{"formula": "Hf₄ZrCu", "sg": "P4/mmm", "xc": "PBEsol", "ρλ figure of merit for basal-plane transport [10⁻¹⁶ Ω m²]": 9.299, "ρλ product along [001] [10⁻¹⁶ Ω m²]": 23.77, "isotropic Poisson ratio (VRH)": 0.314, "longitudinal wave velocity of the polycrystalline aggregate [km/s]": 3.840, "transverse elastic wave velocity in the polycrystal [km/s]": 2.001, "Debye temperature from elastic wave velocities [K]": 245.8}
{"formula": "tantalum", "sg": "Im3̄m", "case": "+2% uniaxial strain along [001], other dimensions held", "xc": "HISS+SOC", "density of states within about 0.2 eV of the Fermi energy [states/eV per atom]": 1.028, "mean magnitude of the group velocity on the Fermi surface [10⁵ m/s]": 6.822}
{"formula": "V₂PtSi₂", "sg": "Immm", "case": "on the lattice of V2NiSi2", "xc": "PBEsol", "density of states within about 0.2 eV of the Fermi energy [states/eV per atom]": 0.518}
{"formula": "ordered Cs₀.₇₅K₀.₂₅Au", "sg": "Pm3̄m", "xc": "HSE06", "ρ [g/cm³]": 5.151, "average nearest-neighbor distance ⟨dNN⟩ [Å]": 3.669, "cell length a [Å]": 7.338, "average K-site bond length (6 nearest neighbors) [Å]": 3.669}
{"formula": "K₂CaMgAs₂", "sg": "P4̄m2", "xc": "HSE06", "remark": "without LO-TO splitting", "highest phonon wavenumber at q = 0 (without LO–TO splitting) [1/cm]": 256}
{"formula": "Sc4Bi2AsTe", "sg": "Cmmm", "xc": "PET-OMat-S (machine-learned potential)", "volume per atom [Å^3/atom]": 25.3}
{"formula": "PbSn4S5", "sg": "C2/m", "xc": "PBEsol", "remark": "without LO-TO splitting", "highest phonon wavenumber at q = 0 (without LO–TO splitting) [1/cm]": 217}
{"formula": "RbK₂ScBr₆", "sg": "R3", "xc": "vdW-DF2", "remark": "doubtful", "me* [m₀]": 5.25}
{"formula": "Sc₂Ni₂Ge", "sg": "Immm", "case": "+2% biaxial strain in the (010) plane", "xc": "r2SCAN", "remark": "without LO-TO splitting", "highest phonon wavenumber at q = 0 (without LO–TO splitting) [1/cm]": 269}
{"formula": "ordered Ge₀.₅Si₄.₅C", "sg": "Pmm2", "xc": "PET-MAD-S 1.6 (machine-learned potential)", "lowest zone-centre optic mode frequency (negative when imaginary) [1/cm]": 87.53}
{"formula": "InGa₃P₂Sb₂", "sg": "Pm", "case": "-3% uniaxial strain along [100]", "xc": "r2SCAN", "cell length a [Å]": 6.603, "cell length b [Å]": 4.151, "c-axis lattice parameter [Å]": 7.333, "ρ [g/cm³]": 5.201, "average nearest-neighbor distance ⟨dNN⟩ [Å]": 2.456, "minimum first-shell coordination distance d_min of P [Å]": 2.384}
{"formula": "Ge₃TaC", "sg": "Pm3̄m", "xc": "HSE06", "theoretical E_gap [eV]": 0.00}